DFT results

compound	system	method	remark	result
(110) surface of ZnF$_2$	ligand transfer F* + NbCl5 → Cl* + NbFCl4, which hands Cl to a top Zn atom (originally bonded to 5 F), 1.65 nm² cell	rev-vdW-DF2//r²SCAN+rVV10	not checked against measurements	ΔE of the deepest bound state found vs. the separated reactants -1.60 eV
(100) surface of HfF$_4$	ligand transfer F* + In(CH3)3 → CH3* + InF(CH3)2, which hands CH3 to a top Hf atom (originally bonded to 6 F), 1.52 nm² cell	r²SCAN+rVV10	not checked against measurements	ΔE of the deepest bound state found vs. the separated reactants -1.70 eV; ΔE$_r$ from the lowest-energy bound state found to the separated products 2.67 eV
AlOF (amorphous)	ligand transfer F* + AlH(CH3)2 → H* + AlF(CH3)2, which hands H to a top Al atom (originally bonded to 4 F and 2 O), 1.39 nm² cell	r²SCAN+rVV10	not checked against measurements; one site of one small amorphous model; the starting site has a lower form	ΔE of the deepest bound state found vs. the separated reactants -2.27 eV
(001) surface of SnF$_4$	ligand transfer F* + Hhfac → hfac* + HF, which hands hfac to a top Sn atom (originally bonded to 6 F), 1.65 nm² cell	ωB97M-V//r²SCAN+rVV10	not checked against measurements	ΔE of the deepest bound state found vs. the separated reactants -0.77 eV; ΔE$_r$ from the lowest-energy bound state found to the separated products 0.73 eV
(01$\bar{1}$2) surface of InF$_3$	ligand transfer F* + GaCl3 → Cl* + GaFCl2, which hands Cl to a top In atom (originally bonded to 6 F), 1.17 nm² cell	HSE06-D3(BJ)//r²SCAN+rVV10	not checked against measurements	ΔE of the deepest bound state found vs. the separated reactants -2.19 eV; ΔE$_r$ from the lowest-energy bound state found to the separated products 2.17 eV
a-Al$_2$O$_3$ with 7.2 F/nm²	ligand transfer F* + SiCl2(CH3)2 → Cl* + SiFCl(CH3)2, which hands Cl to a top Al atom (originally bonded to 2 O and 2 F), 1.11 nm² cell	rev-vdW-DF2//r²SCAN+rVV10	not checked against measurements; one patch of a glass that a learned potential made; the surface is metastable, as it has a lower form	ΔE of the deepest bound state found vs. the separated reactants -1.10 eV; ΔE$_r$ from the lowest-energy bound state found to the separated products 0.92 eV
fivefold site of ScF$_3$(100)	ligand transfer F* + HBr → Br* + HF, which hands Br to a top Sc atom (originally bonded to 5 F), 1.62 nm² cell	HSE06-D3(BJ)//r²SCAN+rVV10	not checked against measurements	ΔE of the deepest bound state found vs. the separated reactants -1.33 eV; ΔE$_r$ from the lowest-energy bound state found to the separated products 1.25 eV
(111)-oriented β-PbF$_2$ surface	ligand transfer F* + AlCl(CH3)2 → Cl* + AlF(CH3)2, which hands Cl to a top Pb atom (originally bonded to 7 F), 1.35 nm² cell	ωB97M-V//r²SCAN+rVV10	not checked against measurements	ΔE of the deepest bound state found vs. the separated reactants -2.46 eV
six-coordinate site of α-AlF$_3$(01$\bar{1}$2)	ligand transfer F* + SiHCl(CH3)2 → Cl* + SiHF(CH3)2, which hands Cl to a top Al atom (originally bonded to 6 F), 1.92 nm² cell	r²SCAN+rVV10	not checked against measurements	ΔE of the deepest bound state found vs. the separated reactants -1.71 eV; ΔE$_r$ from the lowest-energy bound state found to the separated products 1.67 eV
fluorinated wurtzite ZnO(10-10), with 11.9 F per nm²	ligand transfer F* + B(CH3)3 → CH3* + BF(CH3)2, which hands CH3 to a top Zn atom (originally bonded to 4 F and 1 O), 1.34 nm² cell	rev-vdW-DF2//r²SCAN+rVV10	not checked against measurements; the surface is metastable, as it has a lower form	ΔE of the deepest bound state found vs. the separated reactants -0.61 eV; ΔE$_r$ from the lowest-energy bound state found to the separated products 0.49 eV
F-terminated β-Ga$_2$O$_3$(010) (11.6 F/nm²)	ligand transfer F* + SiBr4 → Br* + SiFBr3, which hands Br to a top Ga atom (originally bonded to 3 F and 2 O), 1.37 nm² cell	ωB97M-V//r²SCAN+rVV10	not checked against measurements; the surface is metastable, as it has a lower form	ΔE of the deepest bound state found vs. the separated reactants -1.93 eV; ΔE$_r$ from the lowest-energy bound state found to the separated products 0.81 eV